At the PBEsol (partly with r²SCAN force constants) + T-matrix and Boltzmann transport level, the O vacancy in beta-Ga2O3 in C2/m (threefold (two octahedral Ga neighbors) O site, charge +2, no free-carrier scattering, 1e20 defects/cm³, axes b < c < a) (remark: the same calculation in r2SCAN missed its lab check on dopants that give free carriers; the defect's scattering is probably a little low; a lower structure may have been missed; this charge state may not be the stable one) shows an a-axis phonon thermal conductivity at 300 K of 9.28 W/(m·K), a lattice contribution to the thermal conductivity along [010] at 300 K of 14.4 W/(m·K) and a lattice thermal conductivity κ_L along c* at 300 K of 11.9 W/(m·K).